Formula; Symmetry; System; Theory; Calculated band gap [eV]; experiment
PrAu₂In(110) surface; Fm-3m; film thickness 5.0 Å; r2SCAN meta-GGA; 0.00; -
Ta₄W₃Mo₄(110) surface; C2/m; film thickness 8.9 Å; r2SCAN meta-GGA; 0.00; -
MoPt₄(110) surface; I4/mmm; film thickness 5.8 Å; r2SCAN+SOC; 0.00; -
Ni6Zn2C; Fm-3m; (111) surface, 4.2 Å film; HSE06 hybrid DFT; 0.00; -
Rb₅Cl₄I(110) surface; C2/m; film thickness 13.4 Å; HSE06 hybrid DFT; 4.83; -
Y₂Co₃Ge(10-10) surface; P6₃/mmc; film thickness 4.5 Å; HSE06 hybrid DFT; 0.00; -
MgLaIrGe₂(100) surface; I-4m2; film thickness 10.4 Å; BEEF-vdW; 0.00; -
Pt₅Zn₂Al(100) surface; Pbam; film thickness 8.1 Å; HSE06 hybrid DFT; 0.00; -
La₈Ag₂Al(110) surface; C2/m; film thickness 4.9 Å; DFT (PBEsol); 0.00; -
NbNiB₂; Pnma; -; HSE12; 0.00; -
CoAsS; Pmn2₁; -; HSE06 hybrid DFT; 0.79; CoAsS (cobaltite, Pca21): band gap = 0.5 eV
Ru2Rh; P-3m1; (10-11) surface, 9.2 Å film; OFR2; 0.00; -
AgNbSe₃(100) surface; Cmcm; film thickness 6.9 Å; HISS; 1.12; -
Rb2NaMnO4; P21/m; (010) surface, 5.9 Å film; HSE06 hybrid DFT; 3.60; -
CuBO2; I-42d; (110) surface, 9.1 Å film; HISS; 4.16; -
TaNb2WS8; Pmm2; -; TASK; 0.00; -